At the r2SCAN+U level, Sr2Mn(PO4)(P2O7) (P2_1/c) (remark: the magnetic order is undecided) shows a largest atomic magnetic moment of 3.38 μ_B, a net magnetization of 0.22 T and an energy change from FM to the most stable non-FM ordering of -1 meV per magnetic atom.
At the r2SCANh level, Ba3Fe2O6 (barium iron oxide) (I4/mmm) shows a largest atomic magnetic moment of 3.71 μ_B, a net magnetization of 0.00 T and an energy change from FM to the most stable non-FM ordering of -177 meV per magnetic atom.
According to r2SCAN, Gd3GaO6 (Cmc21) (remark: the magnetic order is undecided) has a largest atomic magnetic moment of 6.86 μ_B, a net magnetization of 0.00 T and an energy change from FM to the most stable non-FM ordering of -4 meV per magnetic atom.
At the r2SCAN level, Co2FeGa (Fm-3m) shows a largest atomic magnetic moment of 2.95 μ_B, a net magnetization of 1.32 T and an absolute spin polarisation at the Fermi level of 6.4 %. In the lab, it shows a saturation moment per atom of 1.29 μB.
At the HSE06 level, Ba4FeNbO8 (barium iron niobium oxide) (P2_1/c) (remark: the magnetic order is undecided) shows a largest atomic magnetic moment of 3.72 μ_B, a net magnetization of 0.00 T and an energy change from FM to the most stable non-FM ordering of 0.0 meV per magnetic atom.
At the r2SCAN level, Sc2FeRh5B2 (scandium iron rhodium boride) (P4/mbm) shows a largest atomic magnetic moment of 3.47 μ_B, a net magnetization of 0.42 T, an absolute spin polarisation at the Fermi level of 9 % and an energy change from FM to the most stable non-FM ordering of 46 meV per magnetic atom. When Sc2FeRh5B2 (P4/mbm) is measured, the saturation moment per atom is 0.33 μB (ordered Ti3Co5B2 type, maximum measured value).
At the HSE06 level, lithium ruthenate (Li2RuO3) (C2/m) shows a largest atomic magnetic moment of 1.23 μ_B and a net magnetization of 0.43 T.
At the r2SCAN+U level, NaMo2(P2O7)2 (P1) (remark: the magnetic order is undecided) shows a largest atomic magnetic moment of 1.75 μ_B, a net magnetization of 0.21 T and an energy change from FM to the most stable non-FM ordering of 0.0 meV per magnetic atom.